crystal & symmetry & method & result \\
\hline
orthorhombic LaCu$_3$SeS$_2$ & Pnma & HSE06+D3 & magnetic moment 0.0 μB/atom \\
monoclinic ZrMoO$_5$ & C2/c & HSE06 hybrid DFT & calculated band gap 3.6 eV \\